Calculated properties

reaction Co(Cp)* + O* → Co* + cyclo[CH(O)CHCHCHCH]* on Co(0001) by rev-vdW-DF2 (remark: the saddle is only one stage's, and another may be higher; a lower path, on which other bonds change too, may exist; DFT didn't follow the whole path) -> Co–C distance in the transition state, breaking bond 2.07 Å, transition-state C–O distance for the bond being formed 1.83 Å, abs(ν_imag) at the TS, rigid slab 411 cm⁻¹, q_Bader(ads) at the TS -1.18 e, ZPE difference between transition state and initial state -0.14 eV
reaction CoCp(CO)2* → CoCp(CO)* + CO* on Al/Co-terminated CoAl(110) by rev-vdW-DF2 (remark: the program warned about an electronic state; it probably has a faster way to split) -> Co–C distance in the transition state, breaking bond 2.32 Å, abs(ν_imag) at the TS, rigid slab 56 cm⁻¹, q_Bader(ads) at the TS -1.21 e, ZPE difference between transition state and initial state 0.00 eV
reaction Co(CH2CHCH2)* + H* → Co* + CH3CHCH2* on Co/Si-terminated CoSi(100) by rev-vdW-DF2 (remark: the saddle is only one stage's, and another may be higher; DFT didn't follow the whole path; the saddle is mainly another motion than the bond's breaking) -> Co–C distance in the transition state, breaking bond 2.18 Å, transition-state C–H distance for the bond being formed 1.15 Å, abs(ν_imag) at the TS, rigid slab 70 cm⁻¹, q_Bader(ads) at the TS -0.03 e, ZPE difference between transition state and initial state 0.10 eV
reaction Co(EtCp)* + H* → Co* + EtCpH* on Si-terminated CoSi2(111), EtCpH: 1-ethylcyclopentadiene by rev-vdW-DF2 (remark: the saddle is only one stage's, and another may be higher; DFT didn't follow the whole path; the saddle is mainly another motion than the bond's breaking) -> Co–C distance in the transition state, breaking bond 2.78 Å, transition-state C–H distance for the bond being formed 1.14 Å, abs(ν_imag) at the TS, rigid slab 131 cm⁻¹, q_Bader(ads) at the TS -0.71 e, ZPE difference between transition state and initial state 0.03 eV